Cd₂MnTe₃ [P3m1] / r2SCAN+rVV10 / flatness of the equilibrium shape: 1 / mean surface energy of the equilibrium shape: 0.43 J/m²
ZrO₂ (zirconium dioxide) [Pca2₁] / r2SCAN+rVV10 / flatness of the equilibrium shape: 1.119
Ga₃VO₇ [R3m] / r²SCAN / flatness of the equilibrium shape: 1
NiFeV₄O₁₂ [C2] / r²SCAN / flatness of the equilibrium shape: 1.025
Li2Zn3Ge6O16 [P21] / r²SCAN / flatness of the equilibrium shape: 1.07 / share of the equilibrium shape on its main form of face: 27 % / mean surface energy of the equilibrium shape: 1.108 J/m² / formation energy of a 5 nm particle: -1.776 eV per atom
KV₃O₇ [Pmmn] / r²SCAN / flatness of the equilibrium shape: 3.3 / elongation of the equilibrium shape: 1.15 / sphericity of the equilibrium shape: 0.73
farringtonite trimagnesium phosphate [P2₁/c] / r²SCAN / flatness of the equilibrium shape: 1.03 / share of the equilibrium shape on its main form of face: 50 % / mean surface energy of the equilibrium shape: 0.91 J/m²
As₂Se₅ (arsenic pentaselenide) [Fdd2] / r2SCAN+rVV10 (remark: with most of the surface rearranged) / flatness of the equilibrium shape: 1.08
ordered ZnTe₀.₂₅Se₀.₇₅ [R3m] / r2SCAN+rVV10 / flatness of the equilibrium shape: 1 / mean surface energy of the equilibrium shape: 0.48 J/m² / sphericity of the equilibrium shape: 0.90
Zr15SiO32 [P1] / r²SCAN / flatness of the equilibrium shape: 1.08 / share of the equilibrium shape on its main form of face: 24 % / sphericity of the equilibrium shape: 0.901
C5N6 [P3221] / r²SCAN / flatness of the equilibrium shape: 1
β-sodium gallate / r²SCAN / flatness of the equilibrium shape: 1.04 / mean surface energy of the equilibrium shape: 1.261 J/m²